Q: What does LDA give for Ga2CS in P3m1?
A: The total (electronic + ionic) dielectric constant is 12.

Task: estimate the PBE result for ordered Sn0.5Si0.5O2 in Cmmm (+1% uniaxial strain along [100], other dimensions held).
Answer: total (electronic + ionic) dielectric constant 14